First-principles data

We ran r2SCAN meta-GGA on V6IrSi (space group No. 200) and found that its G is 112 GPa and its E-modulus is 289 GPa. When Pd2P3S (space group No. 4) is calculated with r2SCAN+rVV10, the atomic volume is 16.1 A^3/atom. We ran r2SCAN meta-GGA on a (010)-oriented Y3InC2 surface (space group No. 59) and found that its surface formation energy is 0.69 J/m^2. As measured, VO (Fm-3m) has a formation enthalpy of -430.95 kJ/mol (298 K). When VO (space group Cmcm) is calculated with r2SCAN+U, the E_form is -2.11 eV atom⁻¹. When Sc3Mg7N2 (space group P-3m1) is calculated with r2SCAN meta-GGA, the compression modulus is 61 GPa. We ran HSE06 hybrid DFT on NaNbO2 (space group No. 194) and found that its calculated minimum direct band gap is 2.41 eV and its calculated band gap including spin-orbit coupling is 2.26 eV. When ordered Ta0.5Nb0.5C (space group No. 166) is calculated with G0W0@r2SCAN, the G0W0 electron lifetime at 2 eV is 8.5 fs, the G0W0 electron inelastic mean free path at 2 eV is 5.6 nm, the G0W0 electron inelastic mean free path at 5 eV is 1.7 nm, the τ_h at 2 eV (G₀W₀) is 12.9 fs and the hot-hole inelastic mean free path λ_h at 2 eV from one-shot GW is 8.4 nm. When Rb3Li4Mg4H5F10 (space group No. 38) is calculated with the Bethe-Salpeter equation (on r2SCAN's bands), the BSE-calculated electron–hole binding energy of the lowest-lying spin-singlet exciton is 1.052 eV, the energy of the lowest singlet exciton relative to the lowest triplet is 824.2 meV, the polarization-maximized oscillator strength of the lowest bright excitonic transition is 4.1 per nm³, the total oscillator strength per unit volume of the lowest-energy bright exciton is 1.36 per nm³, the energy of the first non-dark singlet exciton relative to the lowest singlet is 0.000 meV and the energy separation from S_1 to the first bright excitonic state is 0.000 meV. When Sr4Hf3O10 (space group No. 139) is calculated with HSE06 hybrid DFT, the calculated electronic band gap is 5.30 eV. We ran r2SCAN+rVV10 on the (100) surface of RbTlSnTeS2 (space group Pnma) (remark: perhaps lowered by a distortion) and found that its surface formation energy is 0.25 J/m^2. When Ti3NbC2N2 (space group No. 123) is calculated with r2SCAN meta-GGA, the atomic volume is 10.1 A^3/atom. When PtAl4 (space group No. 12) is calculated with r2SCAN meta-GGA, the atomic volume is 16.8 A^3/atom. We ran HSE06 hybrid DFT on Sr3IrO6 (space group No. 14) (remark: without scattering by spins) and found that its lattice thermal conductivity κ_a at 300 K (Boltzmann transport, HSE06 hybrid functional) is 1.96 W/m·K, its lattice thermal conductivity along the b axis at 300 K from the Boltzmann transport equation with HSE06 is 1.76 W/m·K, its κ_L,c (300 K, BTE, HSE06) is 2.08 W/m·K, its direction-averaged LTC in the isotopically pure limit at 300 K (phonon BTE at the HSE06 level) is 1.95 W/m·K and its κ_L along the highest-κ_L direction (BTE, HSE06, 300 K) is 2.13 W/m·K. We ran r2SCAN+D4 on a (10-11)-oriented tantalum hemicarbide surface (space group No. 166) and found that its surface formation energy is 2.46 J/m^2. We ran a photodiode's simulation (drift-diffusion, with HSE06's gap and AMSET on r2SCAN's bands) on SbAsSe2S (space group No. 14) (wavelength: 430, thickness: 500, diameter: 20, bias: 1.2, gap: HSE06, bands: semilocal) and found that its photodiode 3 dB bandwidth is 14.67 GHz, its quantum efficiency η at λ = 430 nm is 100 %, its bandwidth-efficiency product is 14.67 GHz and its saturation photocurrent per unit area is 2279.5 A/cm². We ran r2SCAN meta-GGA on Ag3PbGe2Si2P6 (space group No. 42) and found that its atomic volume is 20.1 A^3/atom.